DFT results

crystal  space group  system  theory  remark  result
Al₂CO  I4̄2d  [100] axis strained uniaxially by +2%  DFT-PBEsol  without LO-TO splitting  highest phonon wavenumber at q = 0 (without LO–TO splitting) 799 cm⁻¹
ordered YInSe₁.₅S₁.₅  Cm  -  r²SCAN+D3(BJ)-ATM  -  orientationally averaged effective hole mass (harmonic average) 0.649 m_e; YInSe₃–YInS₃ mixing energy (P3m1 endmembers as reference) 3.921 meV/atom
Ba4SSe3  P4/mmm  -  DFT (LDA)  without LO-TO splitting  highest phonon wavenumber at q = 0 (without LO–TO splitting) 198 cm⁻¹
Cd₂RuZn₃  R3̄m  -  optPBE-vdW  -  V/N 16.9 Å3/atom
LiAg₂SbS₄  I4̄  -  PBEsol+D3(BJ)  -  orientationally averaged effective hole mass (harmonic average) 0.590 m_e
Na₂LiTlI₄  Cmmm  -1% equibiaxial strain in (010)  PET-MAD-S 1.6 (machine-learned potential)  -  strain energy 0.902 meV/atom; average in-plane stress (tensile positive) -0.432 GPa
TaNb3W2Zn2  I4mm  -  DFT-r2SCAN  -  formation energy from the elements -0.04 eV per atom
TiW₃  P4/mmm  -  DFT-PBEsol  -  density of electronic states g(E) within roughly 0.2 eV on either side of the Fermi level 0.691 states/eV per atom; mean carrier speed at the Fermi energy 6.053 10⁵ m/s; direction-averaged Drude plasma frequency 7.207 eV; in-plane Drude plasma frequency 7.340 eV; Drude ħω_p (c-axis component) 6.931 eV; directionally averaged resistivity–mean free path product 6.938 10⁻¹⁶ Ω m²
CdZn₂STe₂  I4̄m2  -  DFT-PBEsol  -  orientationally averaged effective hole mass (harmonic average) 0.185 m_e; G_VRH 20.64 GPa; E_VRH 54.84 GPa; stiffness matrix element C11 87.62 GPa; stiffness matrix element C12 28.31 GPa
BaC₂  C2/c  -  DD-RSH-CAM  -  calculated band gap 4.82 eV
Ni2Ga2Al  P-3m1  +0.5% biaxial strain in the (0001) plane  DFT-HSE06  -  lowest optical phonon frequency at Γ (imaginary shown as negative) 152.3 cm⁻¹
ZrHf₂S₂Se₄  C2  -  DFT-HSE06  doubtful  effective mass of electrons 0.55 m_e
Pb₂CdI₆  P3̄1m  -  PET-OMAD-S+D3(BJ) (machine-learned potential)  -  K0 19 GPa
TaV₂N₃  P4/mmm  using the TaNb₂N₃ cell parameters  MS1  -  magnetization M 0.31 μB per atom
ordered PbSe₀.₂Te₀.₈  R3m  -  HISS  -  calculated direct band gap 1.668 eV; orientationally averaged effective hole mass (harmonic average) 0.516 m_e
Fe2Co  I4/mmm  at 12 GPa  PBEsol+SOC  -  density of electronic states g(E) within roughly 0.2 eV on either side of the Fermi level 0.570 states/eV per atom; highest spin magnetic moment among all atomic sites 2.562 Bohr magnetons; max. abs. orbital moment on a single atom 0.064 Bohr magnetons
CoCu₂Sn₂  P6̄m2  -  PET-OMat-S (machine-learned potential)  -  K0 111 GPa
BiMoN₃  Cmcm  (001) in-plane biaxial strain of -3%, no out-of-plane cell relaxation  DFT-HSE06  without LO-TO splitting  highest phonon wavenumber at q = 0 (without LO–TO splitting) 942 cm⁻¹
Ba₄Mg₂PtAuSn₄  Imm2  -  rev-vdW-DF2  doubtful: it includes the strain energy of another functional's geometry  formation energy from the elements -0.59 eV per atom
AgTaO3  R-3  -  DFT-r2SCAN  -  lowest optical phonon frequency at Γ (imaginary shown as negative) 74.31 cm⁻¹; orientation-averaged phonon thermal conductivity at 300 K 2.065 W m-1 K-1; lattice thermal conductivity perpendicular to the c axis at 300 K 2.567 W m-1 K-1; lattice thermal conductivity κL along c at 300 K 1.061 W m-1 K-1; mean κ_lat of the monoisotopic crystal at T = 300 K 2.067 W m-1 K-1
Sr₂TiNbO₆  I4/m  [110] axis strained uniaxially by +3%  DFT-r2SCAN  -  calculated band gap 0.00 eV
ScTaGa  P4/nmm  -  DFT-HSE06  -  V/N 19.5 Å3/atom
Hf₃SSeTe₄  P3m1  -  LDA (VWN)  -  calculated band gap 0.00 eV
Cs2KIrO6  Fm-3m  -  MACE-MPA-0+D3(BJ) (machine-learned potential)  -  V/N 18.6 Å3/atom